Calculated properties

SevenNet-l3i5+D3(BJ) (machine-learned potential) predicts that MgGeAs2 (space group I-42d) (+2.4% biaxial strain in the (100) plane, other dimensions held) has a strain energy per atom of 10.82 meV per atom and an average of the two in-plane principal stresses (tension taken as positive) of 2.802 GPa.

SevenNet-l3i5 (machine-learned potential) predicts that Al2 Au5 Ca2 (space group P4/mmm) (biaxially strained by +1% in the (100) plane) has a strain energy per atom of 0.617 meV per atom and an average of the two in-plane principal stresses (tension taken as positive) of 0.460 GPa.